First-principles data

According to r2SCAN, Ag4O13Ru4 (space group P2/c) has a modulus of elasticity in shear of 68 GPa and an elastic modulus (E) of 176 GPa. In experiments on Cu2S3Si (wurtzite, P63mc), the density is 3.81 g/cm³ (high-temperature modification). According to r2SCAN, Cu2S3Si (space group P31) has a density ρ of 4.00 g/cm³, a decomposition energy ΔE_d (compound minus competing phases) of 11 meV/atom and a cohesive energy (E_coh) of 4.09 eV atom⁻¹. According to r2SCANh, O47PdSb32 (space group P1) has a calculated electronic band gap E_g with SOC included of 2.41 eV and a density ρ of 5.71 g/cm³. Measurements on O2Si (phase not stated) find a band gap of 9.0 eV (300 K). At the HSE06 level, O2Si (space group P-1) shows a calculated electronic band gap of 7.48 eV. At the r2SCAN level, HgIn2Ge2Si3As4 (space group Cc) shows a shallow-donor binding energy in the hydrogenic effective-mass approximation of 1.7 meV, an orbit radius of a donor electron in the hydrogenic model of 231.6 Å and a static relative permittivity ε_r screening a point charge of 18.2. At the r2SCAN level, As8In2Th9 (space group R-3m) shows a K_0 of 100 GPa. At the G0W0 with spin-orbit coupling level, As4BeSn2Zn (space group I-4) shows a calculated electronic band gap of 1.12 eV. At the r2SCAN level, O5Sc2Sr2 (space group C2/m) shows a ΔH_f of -3.42 eV atom⁻¹. At the HSEsol level, ordered Ga0.5Al1.5O3 (space group R3) shows a mean atomic volume of 8.6 Å³/atom. According to r2SCAN, N2OZr2 (space group C2/m) has a net spin moment of 0.00 μB/atom. According to r2SCAN, a (010) slab of B3TaW2 (space group Cmcm) has an E_surf of 2.78 J/m2. According to r2SCAN, Ac2O3 (space group I-42d) has a ΔH_f of -3.52 eV atom⁻¹. At the r2SCAN+U level, Cu7GdLa23MnO48 (space group Cm) shows a modulus of elasticity in shear of 53 GPa and an elastic modulus (E) of 141 GPa. According to r2SCAN+rVV10, CsSc17Hf8Se28S14 (space group C2/m) has a ΔH_f of -1.87 eV atom⁻¹. At the r2SCAN level, a (0001) slab of C2Hg2SiTi4 (space group P63/mmc) shows a work function Φ of 4.50 eV. At the r2SCAN level, NiPt (space group P2/m) shows a K_0 of 221 GPa.